| compound | symmetry | functional | direction-averaged CLTE (PBEsol, full QHA, T = 300 K) [ppm/K] |
|---|---|---|---|
| Y2PaNH4 | R3m | PBEsol, fully quasi-harmonic | 7.0 |